First-principles data

formula & symmetry & system & method & remark & result \\
\hline
Sn3PbO6 & No. 146 & - & DFT-HSE06 & - & calculated band gap 2.31 eV \\
BaAgAl2Si & No. 44 & keeping the BaMgAl2Si lattice & WC & - & DOS near EF (about ±0.2 eV) 0.321 states/eV per atom \\
Cd4Zn3S5Te2 & No. 160 & ε_biax = +0.5% in the (0001) plane & Stillinger-Weber (force field) & - & V/N 24.9 Å3/atom \\
CdHg4STe4 & No. 44 & - & DFT-PBEsol & - & bulk modulus 45 GPa \\
CrFeCoPb & No. 216 & keeping the CrFeCoGe lattice & DFT-PBEsol & - & DOS near EF (about ±0.2 eV) 0.716 states/eV per atom; Fermi-surface average of vF 1.682 10⁵ m/s; spin polarization near EF 90.07 %; maximum atom-resolved spin moment 1.732 μB \\
CdZnGaAl2 & I4mm & - & SCAN & doubtful: it includes the strain energy of another functional's geometry & ΔEf 0.07 eV atom⁻¹ \\
Ag2Cu4AsPS8 & Pm & - & DFT-PBEsol & - & calculated band gap 0.34 eV \\
BaCdS2O8 & R-3 & on the lattice of BaMgS2O8 & DFT-HSE06 & - & calculated band gap 6.85 eV \\
In2AlAs3 & No. 156 & - & DFT-HSE06 & - & calculated lowest direct band-gap energy E_dir 1.010 eV \\
HgIn2SeTe3 & No. 1 & - & r2SCAN+rVV10 & doubtful: it includes the strain energy of another functional's geometry & ΔEf -0.41 eV atom⁻¹ \\
PdAu2Zn2 & No. 166 & ε_biax = -1.5% in the (0001) plane & DFT-PBEsol & - & lowest zone-center optical phonon frequency (negative if imaginary) 101.9 cm-1 \\
Ca4Mg2BiAsSb2 & No. 6 & - & DFT-HSE06 & - & ΔEf -0.99 eV atom⁻¹ \\